DFT results

LDA gives the polar Pca2₁ phase of Hf0.25Zr0.75O2 with 6.25 cat.% Ga and compensating vacancies on 1.56% of O sites (unstressed, one Zr23Hf7Ga2O63 SQS, uniform polarization inversion, SA-type oxygen displacement across the cation planes, Pbcm structure on the path) (remark: the same calculation in r2SCAN+rVV10 missed its lab check; real films switch at far lower fields) an ideal coercive field from the steepest point of the switching energy profile, forward of 16.2 MV/cm and an E_c,int from the path's maximum slope, backward direction of 14.6 MV/cm. r2SCAN+rVV10 gives the polar Pca2₁ phase of HfO2 with 12.5 cat.% Tm and compensating vacancies on 3.12% of O sites (unstressed, one Hf28Tm4O62 SQS, uniform polarization inversion, SA-type oxygen displacement across the cation planes, Pbcm structure on the path) (remark: this method missed its lab check; real films switch at far lower fields) an ideal coercive field from the steepest point of the switching energy profile, forward of 24.1 MV/cm and an E_c,int from the path's maximum slope, backward direction of 31.5 MV/cm.